With HSE06 hybrid DFT, we obtain for NaNbF6 [Fm-3m] a mean atomic volume of 18.6 Å³ per atom.
With r²SCAN+rVV10, we obtain for Ra2CaBr6 [I4/m] a magnetic moment of 0.00 Bohr magnetons per atom.
Calculations on Sc2FeAlSi [C2/m] with r2SCAN meta-GGA yield a maximum local magnetic moment of 2.33 μB, a magnetization of 0.00 T, a magnitude of the spin polarisation P at the Fermi energy of 0.0 % and an energetic preference for ferromagnetism over the lowest-lying alternative ordering of -33 meV per magnetic atom.
Calculations on HfCo3Si2 [P6/mmm] (non-spin-polarized) with r2SCAN meta-GGA yield an enthalpy of formation of -0.56 eV atom⁻¹.